Simulation summary

When the gas-phase reaction Pt(MeCp)2 → Pt(MeCp) + MeCp is calculated with PBE0-D3(BJ), the shortest Pt-C distance to the leaving ligand in the reactant is 2.102 Å, the longest Pt-C distance to the leaving ligand in the reactant is 2.774 Å, the total Wiberg-Mayer bond order to the leaving ligand is 1.17, the Bader charge on the leaving ligand in the reactant is -0.14 e and the electronic dissociation energy to unrelaxed fragments is 404 kJ/mol.